La3BiSe6 (Cmc2_1); r2SCAN+rVV10; E_f -1.8 eV/atom